DFT results

| crystal | space group | system | theory | remark | result |
|---|---|---|---|---|---|
| NbMnRuIr | F-43m | (110) surface, 8.7 Å film | HSE06 | - | density of states within about 0.2 eV of the Fermi energy 0.471 states/eV per atom; near-E$_F$ spin polarization -5.19 %; largest atomic spin magnetic moment 4.372 Bohr magnetons |
| Au$_2$Ta$_3$(001) surface | I4/mmm, No. 139 | 7.6 Å film | r2SCAN+SOC | - | density of states within about 0.2 eV of the Fermi energy 0.928 states/eV per atom |
| AuHfPd$_2$(110) surface | P4/mmm, No. 123 | 7.3 Å film | TM | - | density of states within about 0.2 eV of the Fermi energy 0.453 states/eV per atom |
| Ni$_5$Pt$_6$Zn(001) surface | Immm, No. 71 | 17.2 Å film | PBEsol | - | density of states within about 0.2 eV of the Fermi energy 1.410 states/eV per atom; near-E$_F$ spin polarization -39.94 %; largest atomic spin magnetic moment 0.742 Bohr magnetons |
| Y3NiIn5 | P-62m | (10-10) surface, 12.8 Å film | vdW-DF-cx | - | density of states within about 0.2 eV of the Fermi energy 0.552 states/eV per atom |
| Hf2AlC MAX phase | P63/mmc | - | HSEsol | - | density of states within about 0.2 eV of the Fermi energy 0.238 states/eV per atom |
| Al$_2$MoTi(010) surface | Imm2, No. 44 | 6.3 Å film | mBEEF | doubtful: the average over energy may be far from the value at the Fermi level itself, and can even change the other way | density of states within about 0.2 eV of the Fermi energy 0.706 states/eV per atom |
| Pd$_3$Ti$_5$(110) surface | P4/mmm, No. 123 | 8.2 Å film | HSE06 | - | density of states within about 0.2 eV of the Fermi energy 0.582 states/eV per atom |
| La$_2$SbSe(11$\bar{2}$0) surface | R$\bar{3}$m, No. 166 | 6.6 Å film | HSEsol | - | density of states within about 0.2 eV of the Fermi energy 0.332 states/eV per atom |
| Ag$_2$AlBa | P6$_3$/mmc, No. 194 | - | v2-sregTM | - | density of states within about 0.2 eV of the Fermi energy 0.573 states/eV per atom |
| Ag3O4 | P21/c | (010) surface, 13.8 Å film | r2SCAN | - | density of states within about 0.2 eV of the Fermi energy 0.521 states/eV per atom |
| SrRh2Zn | R-3m | - | PBEsol | - | density of states within about 0.2 eV of the Fermi energy 0.759 states/eV per atom; mean Fermi speed 2.239 10⁵ m/s; Voigt–Reuss–Hill shear modulus 32.32 GPa; Hill-averaged Young's modulus 85.56 GPa; C11 217.3 GPa; C12 88.34 GPa |
| elpasolite F$_6$NaNiRb$_2$(110) surface | - | 11.8 Å film | PBEsol | - | density of states within about 0.2 eV of the Fermi energy 0.342 states/eV per atom; near-E$_F$ spin polarization 99.98 %; largest atomic spin magnetic moment 0.910 Bohr magnetons |
| Hf$_6$PSi$_2$(10$\bar{1}$0) surface | P$\bar{6}$2m, No. 189 | 12.4 Å film | SOGGA | - | density of states within about 0.2 eV of the Fermi energy 0.721 states/eV per atom |
| Ir$_2$TaZr | P4/mmm, No. 123 | - | HSE12s | - | density of states within about 0.2 eV of the Fermi energy 0.594 states/eV per atom; mean Fermi speed 4.562 10⁵ m/s |
| Zr3Se4 | - | (001) film, about 12 Å thick, with S for the outermost Se | r2SCAN | - | density of states within about 0.2 eV of the Fermi energy 0.312 states/eV per atom |
| Cu$_3$Ni$_3$Ti$_2$(10$\bar{1}$0) surface | R32, No. 155 | 5.9 Å film | HSE06 | - | density of states within about 0.2 eV of the Fermi energy 0.502 states/eV per atom |
| Al$_5$Ni$_4$Ti | P4/mmm, No. 123 | - | HSE12s | - | density of states within about 0.2 eV of the Fermi energy 0.353 states/eV per atom |
| Pt$_3$W(100) surface | Pmmn, No. 59 | 4.5 Å film | optB88-vdW | - | density of states within about 0.2 eV of the Fermi energy 0.813 states/eV per atom |
| FePdPt$_4$(110) surface | P4/mmm, No. 123 | 3.9 Å film | PBEsol | - | density of states within about 0.2 eV of the Fermi energy 1.589 states/eV per atom; near-E$_F$ spin polarization -4.85 %; largest atomic spin magnetic moment 3.196 Bohr magnetons |
| AlAuHfNi(10$\bar{1}$0) surface | P$\bar{3}$m1, No. 164 | 3.7 Å film | r2SCAN | - | density of states within about 0.2 eV of the Fermi energy 0.738 states/eV per atom |
| BaGe$_2$NiSn | I4mm, No. 107 | - | BEEF-vdW | - | density of states within about 0.2 eV of the Fermi energy 0.403 states/eV per atom |
| Hf$_3$NiRu$_2$(110) surface | P4/mmm, No. 123 | 11.3 Å film | optPBE-vdW | - | density of states within about 0.2 eV of the Fermi energy 0.777 states/eV per atom |
| InPd$_8$ | I4/mmm, No. 139 | - | LDA | - | density of states within about 0.2 eV of the Fermi energy 1.188 states/eV per atom |
| CaMgAgGa | F-43m | (110) surface, 7.3 Å film | HSEsol | - | density of states within about 0.2 eV of the Fermi energy 0.433 states/eV per atom |
| AgAuMgTi(110) surface | F$\bar{4}$3m, No. 216 | 9.1 Å film | PBEsol | - | density of states within about 0.2 eV of the Fermi energy 0.829 states/eV per atom |
| Mg$_3$SnZn$_2$(110) surface | P4/mmm, No. 123 | 11.7 Å film | HSE06 | - | density of states within about 0.2 eV of the Fermi energy 0.334 states/eV per atom |
| PtAu2 | P-3m1 | (11-20) surface, 4.3 Å film | GAM | - | density of states within about 0.2 eV of the Fermi energy 0.760 states/eV per atom |
| Au$_8$Rh(100) surface | I4/mmm, No. 139 | 8.6 Å film | r2SCAN | doubtful | density of states within about 0.2 eV of the Fermi energy 0.425 states/eV per atom |
| AsAuN$_2$Ti$_4$(11$\bar{2}$0) surface | P$\bar{6}$m2, No. 187 | 7.7 Å film | HSE06 | - | density of states within about 0.2 eV of the Fermi energy 0.319 states/eV per atom |
| C$_2$Hf$_2$N$_3$Nb$_3$(100) surface | C2/m, No. 12 | 4.6 Å film | optB88-vdW | - | density of states within about 0.2 eV of the Fermi energy 0.806 states/eV per atom |
| Mo3Ge2Si4 | I4/mmm | (101) surface, 9.6 Å film | HSE06 | - | density of states within about 0.2 eV of the Fermi energy 0.289 states/eV per atom |